Formula  Symmetry  Method  Remark  Enthalpy of formation [eV/atom]
Ga2Tl  I4/mmm, tetragonal  RPA@r²SCAN  -  0.1
Ga3Ru2La3  C2/m, monoclinic  PBEsol  -  -0.5
Au2BaGeS2Se2  P21212, orthorhombic  LDA  doubtful: it includes the strain energy of another functional's geometry  -0.7
MoNb  C2/m, monoclinic  LDA  doubtful: it includes the strain energy of another functional's geometry  -0.1
Ni2PtPdZr4Si4  Pm, monoclinic  r²SCAN  -  -0.9
ordered PbSe0.5S1.5  Pma2, orthorhombic  HSE06  -  -0.3
PbCo2Mg2  P4/mbm, tetragonal  LDA  doubtful: it includes the strain energy of another functional's geometry  0.1
Cu3Ag5  Amm2, orthorhombic  PET-OMAD-S (machine-learned potential)  -  0.1
Fe9ScY2  R-3m, rhombohedral  SevenNet-0 (machine-learned potential)  -  -0.2
Al4Ag3  R-3m, rhombohedral  PET-OMAD-S (machine-learned potential)  -  -0.1
Ni2CrMg5O8  P4/mmm, tetragonal  LDA  doubtful: it includes the strain energy of another functional's geometry  -2.0
GaCu8  I4/mmm, tetragonal  SCAN+rVV10  doubtful: it includes the strain energy of another functional's geometry  -0.1